First-principles data

- tetragonal niobium fluoride (NbF₄) (space group I4/mmm, #139), T/K = 300: r2SCAN+rVV10 lattice thermal conductivity (a) 5.7 W/(m K), lattice thermal conductivity (b) 5.7 W/(m K), lattice thermal conductivity (c) 1.8 W/(m K)
- orthorhombic strontium magnesium phosphide (Sr₂MgP₂) (space group Cmc2₁, #36), T/K = 600: r2SCAN+rVV10 lattice thermal conductivity (a) 2.4 W/(m K), lattice thermal conductivity (b) 1.4 W/(m K), lattice thermal conductivity (c) 1.7 W/(m K)